Simulation summary

Compound  Space group  Case  Theory  Remark  Result
Ni2 Si1  Pnma, orthorhombic  0.2 atomic percent excess nickel  r2SCAN + transition-state theory with r2SCAN vibrations  this method missed its lab check on diffusion in compounds; a lower path may exist  Arrhenius activation energy at 300 °C of the net-transport (not tracer) diffusivity of Ni (along b) 1.85 eV; log10 of the net-transport (not tracer) diffusivity of Ni in cm²/s at 100 °C (along b) -27.6; log10 of the net-transport (not tracer) diffusivity of Ni in cm²/s at 300 °C (along b) -20.0; log10 of the net-transport (not tracer) diffusivity of Ni in cm²/s at 400 °C (along b) -17.4; prefactor of the net-transport (not tracer) diffusivity of Ni (along b) 0.0002 cm²/s; activation volume of the net-transport (not tracer) diffusivity of Ni (along b) 0.73 atomic volumes
Ni2Al3  P-3m1  stoichiometric crystal  RPBE + transition-state theory with r2SCAN vibrations  the same calculation in r2SCAN missed its lab check on diffusion in compounds; leaves out a mechanism that could be faster; a lower path may exist  Arrhenius activation energy at 300 °C of the net-transport (not tracer) diffusivity of Ni (in the basal plane) 2.84 eV; log10 of the net-transport (not tracer) diffusivity of Ni in cm²/s at 100 °C (in the basal plane) -38.6; log10 of the net-transport (not tracer) diffusivity of Ni in cm²/s at 300 °C (in the basal plane) -25.2; log10 of the net-transport (not tracer) diffusivity of Ni in cm²/s at 400 °C (in the basal plane) -21.5
Al3 Ni1  Pnma, orthorhombic  0.2 atomic percent excess nickel  RPBE + transition-state theory with r2SCAN vibrations  the same calculation in r2SCAN missed its lab check on diffusion in compounds; leaves out a mechanism that could be faster; a lower path may exist  Arrhenius activation energy at 300 °C of the net-transport (not tracer) diffusivity of Ni (along a) 1.60 eV; log10 of the net-transport (not tracer) diffusivity of Ni in cm²/s at 100 °C (along a) -24.5; log10 of the net-transport (not tracer) diffusivity of Ni in cm²/s at 300 °C (along a) -16.9; log10 of the net-transport (not tracer) diffusivity of Ni in cm²/s at 400 °C (along a) -14.8
Ni3 Si1  Pm-3m, cubic  0.2 atomic percent excess silicon  PBEsol + transition-state theory with r2SCAN vibrations  the same calculation in r2SCAN missed its lab check on diffusion in compounds  Arrhenius activation energy at 300 °C of the net-transport (not tracer) diffusivity of Ni 2.34 eV; log10 of the net-transport (not tracer) diffusivity of Ni in cm²/s at 100 °C -33.3; log10 of the net-transport (not tracer) diffusivity of Ni in cm²/s at 300 °C -22.6; log10 of the net-transport (not tracer) diffusivity of Ni in cm²/s at 400 °C -19.5
Ni1 Si1  Pnma, orthorhombic  0.2 atomic percent excess silicon  r2SCAN + transition-state theory with r2SCAN vibrations  this method missed its lab check on diffusion in compounds; a lower path may exist  Arrhenius activation energy at 300 °C of the net-transport (not tracer) diffusivity of Ni (along c) 2.24 eV; log10 of the net-transport (not tracer) diffusivity of Ni in cm²/s at 100 °C (along c) -34.3; log10 of the net-transport (not tracer) diffusivity of Ni in cm²/s at 300 °C (along c) -23.7; log10 of the net-transport (not tracer) diffusivity of Ni in cm²/s at 400 °C (along c) -20.7; prefactor of the net-transport (not tracer) diffusivity of Ni (along c) 0.0001 cm²/s; activation volume of the net-transport (not tracer) diffusivity of Ni (along c) 0.42 atomic volumes